orthorhombic LaBO3 (space group Pnma, orthorhombic)
functional: PBE0
bandgap calculated with the PBE0 hybrid functional: 7.45 eV

hexagonal Ti2SiN (space group P6_3/mmc, hexagonal)
functional: r²SCAN
electrical resistivity at 300 K: 13.0 μΩ-cm

tetragonal MgNiAs (space group P4/nmm, tetragonal)
functional: r²SCAN
electrical resistivity due to phonon scattering at 300 K in the direction of highest conductivity, calculated with r²SCAN: 32.15 μΩ-cm
resistivity ratio of the least conductive to the most conductive direction at the r2SCAN level: 1.18
phonon-limited electrical resistivity at 77 K from the Ziman formula: 5.68 μΩ-cm
phonon-limited temperature coefficient of resistivity α (r2SCAN, 300 K): 0.358 % per K
Drude mean free time of electrons at 300 K from the r2SCAN functional: 8.9 fs
r2SCAN plasma frequency: 4.03 eV

tetragonal CoTaO4 (space group I4_1md, tetragonal)
functional: r²SCAN
formation energy per atom: -2.29 eV atom⁻¹

tetragonal ThMgGe (space group I4/mmm, tetragonal)
functional: r²SCAN
average volume per atom: 23.9 Å^3/atom

BaRhP (space group P213)
functional: r²SCAN
ρ: 6.56 g/cm3
cohesive energy Ec: 4.75 eV atom⁻¹
density of states at the Fermi level: 0.27 per eV per atom

tetragonal Cs2ZrH4F2 (space group I4/mmm, tetragonal)
functional: r2SCAN+rVV10
formation energy per atom: -1.34 eV atom⁻¹

tetragonal Li2Be2SbAs (space group P-4m2, tetragonal)
functional: HSE
calculated Eg: 1.77 eV

tetragonal TiGeO4 (space group I-4, tetragonal)
functional: DD-RSH-CAM with spin-orbit coupling
calculated Eg: 9.35 eV

tetragonal Sr2ZnTeO6 (space group I4/m, tetragonal)
functional: r2SCAN+rVV10
net magnetization: 0.00 Bohr magnetons per atom

tetragonal CdBeF4 (space group I4_1/a, tetragonal), temperature: 300
functional: Boltzmann equation in PET-MAD, on a structure that the potential relaxed and DFT didn't
wave-like tunneling fraction of κL at 300 K from the Boltzmann transport equation with a machine learning potential: 10 %
fractional four-phonon scattering rate Γ4/Γ_tot of heat-carrying phonons at 300 K from the Boltzmann transport equation (BTE) using an ML interatomic potential: 8 %
MLIP-BTE mean free path Λ50 at 50% thermal conductivity accumulation at 300 K: 13.0 nm

SnCl3 (space group R3)
functional: r2SCAN+rVV10
average volume per atom: 28.5 Å^3/atom

rock-salt InAs
functional: anisotropic Eliashberg theory in PBEsol
Tc obtained by solving the anisotropic Eliashberg equations: 7.0 K

Ti2TaRe (space group Fm-3m)
functional: r²SCAN
net magnetization: 0.00 Bohr magnetons per atom

tetragonal PrNi2Si2(105) (space group I4/mmm, tetragonal), non-spin-polarized
functional: r²SCAN
E_vac − EF: 3.63 eV

rhombohedral Y2TiAl3 (space group R-3m, rhombohedral)
functional: r²SCAN
ρ: 4.05 g/cm3
E_compound − E_competing phases: -18 meV/atom
cohesive energy Ec: 4.44 eV atom⁻¹
density of states at the Fermi level: 0.30 per eV per atom

rhombohedral YBiAl2O6 (space group R3, rhombohedral)
functional: HSE
calculated Eg: 4.28 eV

orthorhombic ZrGe (space group Cmcm, orthorhombic)
functional: GGA-PBEsol
electrical resistivity at 300 K: 20.4 μΩ-cm
experiment: ZrGe (Pnma): resistivity 61.8 μΩ cm (298 K)

orthorhombic GeS (space group Pnma, orthorhombic)
functional: r2SCAN+D4 with independent particles and HSE06's gap
polarization-dependent absorption edge shift: 0.61 eV

rhombohedral Cu3VTe3Se (space group R3m, rhombohedral)
functional: r²SCAN
average electron effective mass: 2.22 m_0

rhombohedral LiCoTaSe4 (space group R3m, rhombohedral)
functional: r²SCAN
formation energy per atom: -0.79 eV atom⁻¹

cubic MgPdSn (space group F-43m, cubic), wavelength: 633, thickness: 10
functional: PBEsol, for the best-conducting or the mean polarisation
lowest plasmon energy (best-conducting or mean polarization): 2.52 eV

tetragonal Cs2TeO4 (space group P4_122, tetragonal), start: HSE06
functional: G0W0 from HSE06
smallest direct quasiparticle gap from G0W0 on top of HSE06: 5.28 eV
difference between the lowest direct and fundamental band gaps (E_dir − Eg) from G₀W₀ on top of HSE06: 0.04 eV

rhombohedral Cr3Ti2CN4 (space group R-3m, rhombohedral)
functional: r²SCAN
formation energy per atom: -1.10 eV atom⁻¹